{"compound": "wurtzite AlN", "space_group": "P63mc", "system": "Ag on Al's site, net spin 2 μB at charge 0 and 1 μB at charge -1", "method": "HISS", "remark": "such values missed their lab check", "E_em for electron capture at q = 0 (vertical, if radiative) [eV]": 3.98, "E_abs for electron photoemission to the conduction band from q = -1 (vertical) [eV]": 5.11, "vertical luminescence energy for valence-band hole capture, initial defect charge -1 [eV]": 1.51, "vertical photoionization energy for hole emission from charge state 0 [eV]": 2.64}
{"compound": "O diffusion into the Si/Ti-terminated Ti₅Si₃(0001) surface", "system": "10.4 O/nm² (5/cell), weakest-bound adatom, surface → subsurface (≤ 2.15 Å deep), most stable site of each, rest on the surface", "method": "rev-vdW-DF2 + harmonic transition-state theory", "remark": "not checked against measurements; metastable, as a structure with one of the layer's atoms under the surface lies lower; the saddle leads to a state with another adatom moved", "log₁₀(k/s⁻¹) at 200 °C": 5.0, "log₁₀(k/s⁻¹) at 300 °C": 6.4, "log₁₀(k/s⁻¹) at 400 °C": 7.4}
{"compound": "O-modified Ru(0001) (7.9 O nm⁻² added to the bare surface)", "system": "recoil ejection of Ru from the surface, outward kick perpendicular to the surface on the Ru atom (9 Ru-Ru plus 2 Ru-O surface bonds, 1.16 Å below the top atom), 0.76 nm² supercell at 0 K, one trajectory after 11.2 eV recoil", "method": "r²SCAN molecular dynamics", "outward z-displacement of Ru at time 13.16 fs [angstrom]": 0.58, "outward z-displacement of Ru at time 24.64 fs [angstrom]": 1.03, "outward z-displacement of Ru at time 39.64 fs [angstrom]": 1.56, "outward z-displacement of Ru at time 53.09 fs [angstrom]": 2.01, "outward z-displacement of Ru at time 70.82 fs [angstrom]": 2.53, "outward z-displacement of Ru at time 91.82 fs [angstrom]": 3.04}
{"compound": "homogeneous gas-phase protolytic reaction between Ga(CH₃)₃ and CH₃SH producing Ga(CH₃S)(CH₃)₂ and CH₄", "method": "transition-state theory with Eckart tunneling on ωB97M-V//ωB97X-D3(BJ)", "remark": "this method missed its lab check on rates", "log10 k_HPL at 100 °C (k in cm³/molecule/s)": -20.9, "log10 k_HPL at 200 °C (k in cm³/molecule/s)": -19.5, "log10 k_HPL at 300 °C (k in cm³/molecule/s)": -18.6, "log10 k_HPL at 400 °C (k in cm³/molecule/s)": -17.8}
{"compound": "Si–Si bond cleavage by aqueous NH₂O⁻ at the (100)-like SiH(OH)-Si edge site of the H-terminated Si10 cage cluster", "system": "1 M etchant, 3 more waters treated explicitly, associative channel", "method": "ωB97M-V/SMD//B3LYP-D4", "remark": "this method missed its lab check", "ΔG of the product complex vs. separated reactants (25 °C) [kJ/mol]": -89.0}
{"compound": "anatase TiO₂ supercell of 16 formula units with 1 In and 1 P substituting for Ti", "system": "unstressed, most stable arrangement identified, Pm space group", "method": "DD-PBE0 on r²SCAN+rVV10 geometries", "remark": "not checked against measurements", "theoretical E_g [eV]": 3.60}
{"compound": "MnCl₂(101̄4) facet", "system": "reaction Mn* + 2 Cl* + 2 CH3CN(g) → Mn vacancy + MnCl2(CH3CN)2(g) at a top Mn atom (originally bonded to 5 Cl), 1.58 nm² supercell", "method": "RPBE//r²SCAN+rVV10", "remark": "not checked against measurements", "ΔE_overall per atom removed [eV]": 0.04}
{"compound": "H-terminated Ge(001)-(2×1)", "system": "reaction SiH4(g) + H* → SiH3* + H2(g) (exchange with a surface group; the molecule's Si atom gives one of its own H atoms to the leaving group, and takes the surface's) at a surface Sn atom next to Ge, 2.56 nm² supercell", "method": "rev-vdW-DF2//r²SCAN+rVV10", "remark": "not checked against measurements", "adsorption energy prior to reaction, negative for binding [eV]": -0.19, "reaction energy from separated reactants to separated products [eV]": -0.38, "reaction energy from separated reactants to adsorbed products, before desorption [eV]": -0.42, "E_des (product) [eV]": 0.05}